Si-site Sn (Sn_{Si}) (site 4 of 4) in Si7C2Ge5 (C2) (1 of 21 replaced) was studied in MACE-MPA-0 (machine-learned potential), where its substitution energy equals 0.27 eV.
Al-site Ge (Ge_{Al}) in HfZrInAl (P4mm) (1 of 8 replaced) was studied in r2SCAN+rVV10, where its substitution energy equals -0.26 eV.
Al-site Ga (Ga_{Al}) (site 4 of 4) in CaMg3Al8 (P3m1) (1 of 24 replaced) was studied in PET-OMat-S (machine-learned potential), where its substitution energy equals -0.10 eV.
Ti-site vanadium in A15 Ti3Pd (1 of 24 replaced) was studied in DFT (PBEsol), where its substitution energy equals 0.20 eV.
Within DFT (r2SCAN), Ge-site Zn (Zn_{Ge}) (site 2 of 2) in Co2GeSi (R3) (1 of 8 replaced) is found to have a substitution energy of -0.29 eV.
W-site Ti (Ti_{W}) (site 2 of 2) in WMoS3Se (P-6m2) (1 of 6 replaced) was studied in MACE-MPA-0+D3(BJ) (machine-learned potential), where its substitution energy equals -0.93 eV.
Au-site Zn (Zn_{Au}) (site 2 of 4) in Au4AgCu2Sn5 (P3m1) (1 of 12 replaced) was studied in DFT (r2SCAN), where its substitution energy equals 0.46 eV.
P substituting for Sb in In3Ga3As5Sb (Pmm2) (1 in 4) was studied in hybrid DFT (HSE06) (remark: doubtful: it includes the strain energy of another functional's geometry), where its substitution energy equals -0.48 eV.